We ran DFT (r2SCAN) on tetragonal intermetallic LiMgAg2 (No. 123) (remark: doubtful: the cell and its end members may not have kept one structure) and found that its ΔH_mix relative to MgAg (Pm-3m) and LiAg (Pm-3m) is 6.831 meV atom⁻¹.